Computed values

crystal	space group	system	method	remark	result
keatite (SiO2)	P43212	Ga substituting for Si (site 1 of 2), 1 in 12	HSE06	doubtful	theoretical gap between filled and empty levels 0.189 eV
orthorhombic IrLaGe2	Cmcm, No. 63	-	HSE06	doubtful: it includes the strain energy of another functional's geometry	formation energy -0.94 eV per atom